First-principles data

Task: estimate the TASK result for Cs2SrMgBi2 (P-4m2, No. 115).
Answer: calculated bandgap 2.12 eV